amorphous InGaZnO4 of low density (5.24 g/cm³), Zn atom (bonded to 4 O at 1.89 to 2.22 Å), defect-free, quenched sample 3 | LAK on r²SCAN geometries (remark: such values missed their lab check; a learned potential made the glass) | quadrupole coupling C_Q of ⁶⁷Zn 37.1 MHz